DFT results

Formula, Symmetry, Case, Method, Remark, Result
ordered In0.25Al0.75As, P-43m, "La incorporated on the Al sublattice, alloy with ordered site occupancies", DD-RSH-CAM, not converged with the cell's size; less sure for a partly filled d or f shell; a charge may not be stable, transition level above valence band (+1/0) 0.06 eV; transition level below conduction band (+1/0) 2.19 eV
zinc-blende GaAs, F-43m, "pair made of Si incorporated on the As sublattice and a missing As atom, spin-polarized, total moment 0 μB at charge state +2 and 1 μB at charge state +1", HISS, one charge is never the lowest (negative U); this method missed its lab check, transition level above valence band (+2/+1) 0.65 eV; transition level below conduction band (+2/+1) 1.07 eV